Calculated properties

According to r2SCAN, PdPt5Ge3 [#38] (remark: doubtful: the cell and its end members may not have kept one structure) has an energy of mixing from Pt2Ge and Pd2Ge in the P-62m structure of -22.56 meV/atom.